First-principles data

Task: estimate the r2SCAN+rVV10 result for orthorhombic Al1 Ba1 N1 O1(100) (No. 61).
Answer: specific surface energy 1.23 J m⁻²

Q: What does r2SCAN+rVV10 give for cubic Bi3 Sm1(100) (No. 221)?
A: The specific surface energy is 0.55 J m⁻².

Q: What does r2SCAN give for the (114) surface of Zn2SnAs2Se (I-4m2)?
A: The specific surface energy is 0.66 J m⁻².

Task: estimate the r2SCAN+rVV10 result for the (010) surface of K2PdP2 (Cmcm).
Answer: specific surface energy 0.48 J m⁻²

Task: estimate the r2SCAN+rVV10 result for tetragonal ordered AlSb0.5As0.5(102) (No. 122).
Answer: specific surface energy 0.85 J m⁻²

Task: estimate the r2SCAN result for the (101) surface of CaCoN (P42/mmc).
Answer: specific surface energy 1.37 J m⁻²

Task: estimate the PBEsol result for orthorhombic C2 Mo2 Nb1(001) (No. 63).
Answer: specific surface energy 2.35 J m⁻²

Q: What does r2SCAN give for the (0001) surface of Ca2Ir3In (R-3m)?
A: The specific surface energy is 1.06 J m⁻².